DFT-HSE06 gives Na<sub>2</sub>Mn<sub>2</sub>O<sub>3</sub> [P4<sub>3</sub>2<sub>1</sub>2, tetragonal] a clamped-ion dielectric permittivity ε(∞) of 3.45, a refractive index of 1.86, a birefringence of 0.008, a below-gap reflectance of 0.090 and an electronic polarizability of 10.1 Å³ per formula unit. DFT-HSE06 predicts that Ba<sub>4</sub>InIrO<sub>8</sub> [Cmmm, orthorhombic] has a clamped-ion dielectric permittivity ε(∞) of 4.42, a refractive index of 2.10, a birefringence of 0.020, a below-gap reflectance of 0.126 and an electronic polarizability of 29.2 Å³ per formula unit. DFT-HSE06 predicts that KAg<sub>3</sub>S<sub>2</sub> [Fd-3m, cubic] has a clamped-ion dielectric permittivity ε(∞) of 5.07, a refractive index of 2.25, a birefringence of 0.000, a below-gap reflectance of 0.148 and an electronic polarizability of 19.3 Å³ per formula unit. r²SCAN and r²SCAN+rVV10 gives Cu<sub>2</sub>CrS<sub>4</sub> [P-42m, tetragonal] a clamped-ion dielectric permittivity ε(∞) of 7.89, an ε<sub>ionic</sub> of 0.60, a refractive index of 2.81, a birefringence of 0.517, a below-gap reflectance of 0.226 and an electronic polarizability of 23.1 Å³ per formula unit.